| formula | symmetry | system | functional | theoretical band gap [eV] |
|---|---|---|---|---|
| MgCd5Se3Te3 | P3m1 | - | LDA | 0.18 |
| RbSnClI2 | P4/mmm | at 4 GPa | PBE | 0.00 |
| Zr₁₁VO₂₄ | Pmm2, no. 25 | +1% equibiaxial strain in (001) | HSEsol | 2.87 |
| Zr₃Si₅C₈ | P3m1, no. 156 | +1% strain applied along the [0001] axis | HSE06 | 1.47 |